Calculated properties

| Formula | Functional | Conduction-band edge of the second layer above that of the first layer [eV] | Valence-band edge of the first layer above that of the second layer [eV] | Theoretical bandgap of the first layer [eV] | Theoretical bandgap of the second layer [eV] |
|---|---|---|---|---|---|
| indium phosphide/In<sub>0.9375</sub>Al<sub>0.0625</sub>As<sub>0.4375</sub>P<sub>0.5625</sub> heterojunction, (001) orientation, at the in-plane lattice constant of InP | HSE06 + spin-orbit coupling | -0.118 | -0.233 | 1.384 | 1.034 |